Simulation summary

formula  space group  theory  minimum optical phonon frequency ω_min at the Γ point (imaginary modes negative) [cm^-1]
orthorhombic Cd3ZnS2Te2  Pmm2  Stillinger-Weber (force field)  58.22